DFT results

| Compound | Space group | Case | Theory | Remark | Electron effective mass [m_0] |
|---|---|---|---|---|---|
| Li5PS | P4/mmm | - | vdW-DF3-opt2 | - | 0.51 |
| orthorhombic Al2ZrO5 | Cmcm | - | DFT (PBEsol) | - | 1.46 |
| trigonal YAgMo2O8 | P-3m1 | - | DFT (PBEsol) | doubtful: two programs disagree under PBEsol | 2.39 |
| La2Zr2O7 pyrochlore | - | +1.2% biaxial strain parallel to (111) | HSE06 hybrid DFT | - | 0.84 |
| β-tetrathiafulvalene (C6H4S4) | - | P = 1.5 GPa | PBEsol+D3 | doubtful | 3.22 |
| monoclinic C13H10N4O5 | C2 | P = 1 GPa | DFT-LDA | doubtful | 3.28 |
| orthorhombic Zn2CdSnO4 | Imm2 | - | LMBJ | - | 0.70 |
| triclinic Ag2HgGeSe2Te2 | P1 | - | r2SCAN meta-GGA | doubtful: the gap is so narrow that the bands may be inverted | 0.19 |
| tetragonal BaMoO4 | I4_1/a | P = 16 GPa | TASK | doubtful | 2.39 |
| monoclinic Cu4Al2InBS8 | C2 | -1% biaxial strain parallel to (001) | TM | - | 0.26 |
| trigonal ScBN2 | P3m1 | - | HSEsol | - | 0.95 |
| triclinic C9H5N | P-1 | +1.5% biaxial strain parallel to (001) | rVV10 | - | 1.98 |
| monoclinic C6H6BFO2 | P2_1/c | +2% biaxial (010) strain at constant perpendicular cell length | r²SCAN+D3(BJ) | doubtful | 3.59 |
| rhombohedral BaSrSbBr | R3m | - | r2SCAN meta-GGA | - | 0.43 |
| orthorhombic C14H8Se2 | Pbca | - | HISS | - | 2.47 |
| orthorhombic Ca2CdSbBi | Cmc2_1 | - | r2SCAN meta-GGA | - | 0.30 |